Task: estimate the r2SCAN+rVV10 result for H adsorbed on clean GaN(10-10), coverage 18.3 nm⁻² (A = 0.99 nm² per surface cell) (remark: a rebuilt layer, which a real surface needn't reach).
Answer: mean Bader charge on the unmodified surface, lifted Ga bonded to 4 added H 1.68 e and mean Bader charge after the modification, lifted surface Ga bonded to 4 H of the added atoms 1.10 e

Q: What does r2SCAN+rVV10 give for the Au(111) surface carrying 6.9 adsorbed fluorine atoms per nm², with no termination before adsorption (A = 0.87 nm² per surface cell) (remark: a rebuilt layer, which a real surface needn't reach)?
A: The mean Bader charge on the unmodified surface, lifted Au bonded to 2 added F is -0.04 e, the mean Bader charge after the modification, lifted surface Au bonded to 2 F of the added atoms is 0.72 e, the avg. d(Au–Au) of intact backbonds before modification (lifted surface Au bound to 2 added F) is 2.899 angstrom and the post-modification mean bond distance of intact back bonds to Au for lifted surface Au coordinated by 2 added F is 2.820 angstrom.

Q: What does r2SCAN+rVV10 give for S/Ge(100), coverage 3.1 S nm⁻², adsorbed on the clean p(2×2) buckled-dimer reconstruction (A = 1.28 nm² per surface cell) (remark: a rebuilt layer, which a real surface needn't reach)?
A: The mean Bader charge before modification of surface Ge bonded to 2 S of the added atoms is 0.07 e, the Q_Bader (mean, after modification) of surface Ge bonded to 2 added S is 0.67 e, the avg. Ge-Ge back bond length, surface before modification, intact bonds, surface Ge with 2 added S is 2.484 angstrom and the average length of the unbroken Ge–Ge back bonds after surface modification, for surface Ge atoms with 2 added S attached is 2.447 angstrom.

Q: What does r2SCAN+rVV10 give for the TiO2-terminated (001) surface of tetragonal SrTiO3, bare before adsorbing 2.5 HBr per nm² (A = 1.21 nm² per surface cell) (remark: a rebuilt layer, which a real surface needn't reach)?
A: The mean Bader charge before modification of surface Ti bonded to 1 Br of the added atoms is 2.29 e, the Q_Bader (mean, after modification) of surface Ti bonded to 1 added Br is 2.24 e, the average backbond length to O before the modification for surface Ti bound to 1 of the added Br (intact backbonds only) is 1.927 angstrom and the average length of the unbroken Ti–O back bonds after surface modification, for surface Ti atoms with 1 added Br attached is 1.949 angstrom.

Task: estimate the r2SCAN+rVV10 result for initially bare amorphous Al2O3, after adsorbing 2.7 HBr per nm² (1.11 nm² cell) (remark: a rebuilt layer, which a real surface needn't reach; one patch of a glass that a learned potential made).
Answer: mean Bader charge before modification of surface O bonded to 1 H of the added atoms -1.68 e, Q_Bader (mean, after modification) of surface O bonded to 1 added H -1.53 e, average backbond length to Al before the modification for surface O bound to 1 of the added H (intact backbonds only) 1.703 angstrom and average length of the unbroken O–Al back bonds after surface modification, for surface O atoms with 1 added H attached 1.824 angstrom

Q: What does r2SCAN+rVV10 give for initially bare CoSi2(111), ending in a Si-Co-Si trilayer, after adsorbing 8.2 Br per nm² (1.10 nm² cell)?
A: The mean Bader charge before modification of surface Si bonded to 1 Br of the added atoms is 0.41 e, the Q_Bader (mean, after modification) of surface Si bonded to 1 added Br is 0.91 e, the average backbond length to Co before the modification for surface Si bound to 1 of the added Br (intact backbonds only) is 2.264 angstrom and the average length of the unbroken Si–Co back bonds after surface modification, for surface Si atoms with 1 added Br attached is 2.388 angstrom.

Q: What does r2SCAN+rVV10 give for the Ag(111) surface carrying 10.4 adsorbed fluorine atoms per nm², with no termination before adsorption (A = 0.86 nm² per surface cell) (remark: a rebuilt layer, which a real surface needn't reach)?
A: The mean Bader charge on the unmodified surface, lifted Ag bonded to 4 added F is -0.02 e, the mean Bader charge after the modification, lifted surface Ag bonded to 4 F of the added atoms is 0.78 e, the avg. d(Ag–Ag) of intact backbonds before modification (lifted surface Ag bound to 4 added F) is 2.882 angstrom and the post-modification mean bond distance of intact back bonds to Ag for lifted surface Ag coordinated by 4 added F is 3.144 angstrom.

Task: estimate the r2SCAN+rVV10 result for Si(111)(2×2) + 2.6 Cl/nm², adsorbed on the bare adatom–rest-atom surface (A = 1.53 nm² per surface cell) (remark: a rebuilt layer, which a real surface needn't reach).
Answer: mean Bader charge before modification of surface Si bonded to 1 Cl of the added atoms 0.05 e, Q_Bader (mean, after modification) of surface Si bonded to 1 added Cl 0.70 e, avg. Si-Si back bond length, surface before modification, intact bonds, surface Si with 1 added Cl 2.392 angstrom and average length of the unbroken Si–Si back bonds after surface modification, for surface Si atoms with 1 added Cl attached 2.378 angstrom

Q: What does r2SCAN+rVV10 give for 4.9 HF nm⁻² on initially bare Si0.5Ge0.5(100) with p(2×2) buckled dimers (A = 1.23 nm² per surface cell) (remark: a rebuilt layer, which a real surface needn't reach; one random arrangement of the alloy)?
A: The mean Bader charge on the unmodified surface, lifted Si bonded to 3 added F is 0.21 e and the mean Bader charge after the modification, lifted surface Si bonded to 3 F of the added atoms is 2.60 e.

Q: What does r2SCAN+rVV10 give for F-substituted m-WO3(001), initially bare, with 3.7 O per nm² removed and 2 F added for each (A = 1.08 nm² per surface cell) (remark: a rebuilt layer, which a real surface needn't reach)?
A: The mean Bader charge before modification of surface W bonded to 1 F of the added atoms is 3.13 e, the Q_Bader (mean, after modification) of surface W bonded to 1 added F is 3.21 e, the average backbond length to O before the modification for surface W bound to 1 of the added F (intact backbonds only) is 1.923 angstrom and the average length of the unbroken W–O back bonds after surface modification, for surface W atoms with 1 added F attached is 1.908 angstrom.